At the GGA-PBEsol level, Co8Si3Ge (space group Pm) (spins ferromagnetic) shows an a-axis lattice constant of 4.847 Å, a cell parameter along the b axis of 3.693 Å, a c-axis length of 7.015 Å, a calculated density of 8.311 g/cm³, a mean NN distance of 2.294 Å and a β (conventional cell) of 90.13 deg.